{"compound": "initially bare TiN(100), then modified (N replaced by 2 O: 11.2 per nm²)", "system": "recoil ejection of O from the surface, kick along the outward normal to the O atom, which has 2 O-Ti bonds to the surface and lies 0.08 Å below the highest atom, 0.71 nm² cell at 0 K", "method": "PBEsol on r²SCAN geometries", "remark": "not checked against measurements", "frozen-atom removal energy (to take neutral O far away with every atom frozen) [eV]": 9.61}
{"compound": "amorphous HfO2 with 6.7 OH per nm², then modified (OH replaced by Br: 3.3 per nm²)", "system": "recoil ejection of Hf from the surface, kick along the outward normal to the Hf atom, which has 5 Hf-O and 2 Hf-Br bonds to the surface and lies 3.55 Å below the highest atom, 1.19 nm² cell at 0 K", "method": "RPBE on r²SCAN geometries", "remark": "not checked against measurements; a learned potential made the glass", "frozen-atom removal energy (to take neutral Hf far away with every atom frozen) [eV]": 21.04}